First-principles data

We ran PBEsol on the point defect Ge_In (6-fold site) in tetragonal In3S4 (space group I41/amd, no. 141) (1 of 12 replaced) and found that its energy of substitution is 0.40 eV.
When the point defect Hg_Na in tetragonal NaTlO2 (space group I41/amd, no. 141) (1 of 8 replaced) is calculated with PBEsol, the energy of substitution is 2.64 eV.
When the point defect Se_Sb in orthorhombic In4GaP3Sb2 (space group F222, no. 22) (1 of 6 replaced) is calculated with PBEsol, the energy of substitution is -0.54 eV.
When Cd substituting for Ga (site 1 of 3) in In3Ga3As2Sb4 (space group Pmm2) (1 in 6) is calculated with r2SCAN, the energy of substitution is 0.64 eV.
We ran PET-MAD-S 1.6 (machine-learned potential) on the point defect Cl_N in tetragonal TaMoN (space group P4/nmm, no. 129) (1 of 8 replaced) and found that its energy of substitution is 4.82 eV.
We ran MACE-MPA-0 (machine-learned potential) on Ni substituting for Au in Au2Cu (space group I4/mmm) (1 in 18) and found that its energy of substitution is 0.42 eV.
When the point defect Sn_Al (next to 4 As) in triclinic Ga5Al2P3As4 (space group P1, no. 1) (1 of 4 replaced) is calculated with HSE06 (remark: doubtful: it includes the strain energy of another functional's geometry), the energy of substitution is 2.31 eV.
We ran r²SCAN+SOC on Li substituting for Mg (next to 6 Mg and 8 Zn) in Mg5PtZn4 (space group P4/mmm) (1 in 20) (remark: doubtful: it includes the strain energy of another functional's geometry) and found that its energy of substitution is -0.17 eV.
When a vanadium atom occupying a Cr lattice site (site 2 of 2) in rhombohedral Cr2AlC (chromium aluminum carbide) (space group R3m, no. 160) (1 of 14 replaced) is calculated with vdW-DF2 (remark: doubtful: it includes the strain energy of another functional's geometry), the energy of substitution is -0.75 eV.
When Cd substituting for Bi in Nb3Bi (space group Pm-3n) (1 in 8) is calculated with PBEsol, the energy of substitution is 1.17 eV.
We ran HSE06 on N substituting for O in K2SO3 (space group P-3m1) (1 in 18) (remark: doubtful: it includes the strain energy of another functional's geometry) and found that its energy of substitution is 4.50 eV.
When the point defect Re_Mo (site 3 of 4) in cubic Nb3Mo13 (space group Pm-3m, no. 221) (1 of 26 replaced) is calculated with r2SCAN, the energy of substitution is -0.12 eV.
When the point defect Ta_Ca in hexagonal CaCo5 (space group P6/mmm, no. 191) (1 of 6 replaced) is calculated with r2SCAN, the energy of substitution is 0.45 eV.
We ran SOGGA on the point defect Cu_Fe in hexagonal ZrFe3B2 (space group P6/mmm, no. 191) (1 of 18 replaced) (remark: doubtful: it includes the strain energy of another functional's geometry) and found that its energy of substitution is 0.28 eV.
We ran r2SCAN on Ag substituting for Au in Ba5Au2Ga (space group Fmmm) (1 in 8) (remark: doubtful: it includes the strain energy of another functional's geometry) and found that its energy of substitution is 1.14 eV.
When Bi substituting for Te (site 4 of 7) in Cd2Hg4ZnTe7 (space group Cm) (1 in 21) is calculated with PET-MAD-S 1.6 (machine-learned potential), the energy of substitution is 1.83 eV.
When the point defect Ga_Si (9-fold site) in hexagonal BaRh6Si4 (space group P-6m2, no. 187) (1 of 12 replaced) is calculated with r2SCAN, the energy of substitution is 1.26 eV.
When the point defect I_Se (site 1 of 8) in trigonal Ta2WMoSe8 (space group P3m1, no. 156) (1 of 24 replaced) is calculated with HSE06+D3(BJ), the energy of substitution is 0.02 eV.
We ran HSE06 on S substituting for Br in Pb2As3O6Br (space group P21/m) (1 in 4) and found that its energy of substitution is 2.65 eV.
We ran HSE06 on K substituting for Mo in MoP (space group P3m1) (1 in 18) and found that its energy of substitution is 5.93 eV.
When the point defect P_Cu in chalcopyrite copper aluminum disulfide (space group I-42d, no. 122) (1 of 8 replaced) is calculated with HSE06 (remark: doubtful: it includes the strain energy of another functional's geometry), the energy of substitution is 3.57 eV.
We ran GAM on the point defect Tl_In in monoclinic Ti5In2 (space group C2/m, no. 12) (1 of 8 replaced) (remark: doubtful: it includes the strain energy of another functional's geometry) and found that its energy of substitution is 0.98 eV.
When the point defect Ti_Bi in tetragonal FeBi2O6 (space group P42/mnm, no. 136) (1 of 8 replaced) is calculated with AM05 (remark: doubtful: it includes the strain energy of another functional's geometry), the energy of substitution is -6.70 eV.
We ran HSE06 on the point defect Hg_Al in hexagonal Nb4AlC2P (space group P-6m2, no. 187) (1 of 4 replaced) and found that its energy of substitution is 0.71 eV.